According to an optimally tuned hybrid with spin-orbit coupling, ordered Ge0.5Si0.5C in Pmc21, #26 has a computed band gap of 3.26 eV.
At the DFT-HSE06 level, InAl2BiSb2 in P3m1 shows a computed band gap of 0.78 eV.